Hg₅S₄Te (I4̄m2, #119) / PET-MAD-S 1.6 (machine-learned potential) / bulk modulus B 50 GPa
Rb₂SrBaBr₆ (P2₁/c, #14) / r2SCAN meta-GGA / electron effective mass m* 0.38 m_0
HfTaC2 (P2/m) / DFT (PBEsol) / electronic density of states near the Fermi level (within about 0.4 eV) 0.260 states/eV per atom
ZnNS3 (C2/m) / DFT-LDA / theoretical band gap Eg 0.0 eV